DFT results

trigonal Sr3TiNb2O9 (P-3m1); hybrid DFT (HSE06); max abs(m) in Ti atomic spheres 0.22 μB; max abs(m) in Nb atomic spheres 0.19 μB
monoclinic K4TcO4 (C2/m); hybrid DFT (HSE06); max abs(m) in Tc atomic spheres 0.48 μB
tetragonal Ba2CrTiO6 (I4/mmm); hybrid DFT (HSE06); max abs(m) in Cr atomic spheres 1.71 μB
AlVO3 (P21/m); hybrid DFT (HSE06); max abs(m) in V atomic spheres 1.56 μB
triclinic C16H16CuN2O5 (P-1); hybrid DFT (HSE06); max abs(m) in Cu atomic spheres 0.74 μB
GaCrSnO6 (P42nm); hybrid DFT (HSE06); max abs(m) in Cr atomic spheres 1.07 μB
RuOF2 (Immm); hybrid DFT (HSE06); max abs(m) in Ru atomic spheres 0.78 μB
monoclinic Na3V(CO3)(PO4) (P21/m); hybrid DFT (HSE06); max abs(m) in V atomic spheres 2.27 μB
CuH3IO6·H2O (P212121); hybrid DFT (HSE06); max abs(m) in Cu atomic spheres 0.77 μB
cubic Mn2Pt2O7 (Fd-3m); hybrid DFT (HSE06); max abs(m) in Mn atomic spheres 3.84 μB; max abs(m) in O atomic spheres 0.32 μB
rhombohedral Sc6ReO12 (R-3); hybrid DFT (HSE06); max abs(m) in Re atomic spheres 0.46 μB
rhombohedral MnSnO3 (R3c); hybrid DFT (HSE06); max abs(m) in Mn atomic spheres 4.19 μB